| compound | system | theory | remark | net GPC (Ru, 100 °C) [atoms/nm²] | net GPC (Ru, 200 °C) [atoms/nm²] | net GPC (Ru, 300 °C) [atoms/nm²] | net GPC (Ru, 400 °C) [atoms/nm²] |
|---|---|---|---|---|---|---|---|
| thermal ALD of ruthenium on the (10-11) face of ruthenium by sequential exposure to Ru(p-cymene)(chd) and CH3OH | doses: 10 Pa for 2 s then 100 Pa for 10 s, with 5 s purges, chd: 1,3-cyclohexadiene, cymene: p-cymene | a mean-field microkinetic model on r2SCAN+rVV10//rev-vdW-DF2 (worse than guessing on published processes) | this model missed its lab check; the model has no sink for the precursor's carbon, so any that stays limits growth; no growth of Ru, with solid C favoured; that may be false, as this functional puts deposition too far uphill | 0.00 | 0.00 | 0.00 | 0.0066 |